DFT results

r2SCAN run on 4H-silicon carbide, Ti_{Si}-C_{i} associate, 4H polytype, charge state 0, point group Cs finished: C-C bond distance at the defect site = 1.340 angstrom, total magnetic moment (spin contribution) = 0 Bohr magnetons